Calculated properties

Formula & Space group & Functional & Formation enthalpy [eV/atom] \\
\hline
orthorhombic AgHfSc & Pnma & r2SCAN+D3(BJ)-ATM & -0.1 \\
monoclinic HfSbS$_4$ & C2/m & r2SCAN+D3(BJ) & -1.1 \\
rhombohedral Al$_6$CuLa$_2$Si$_4$ & R$\bar{3}$m & r2SCAN & -0.4 \\
RuRh2Pd & R-3m & r2SCAN+SOC & 0.0 \\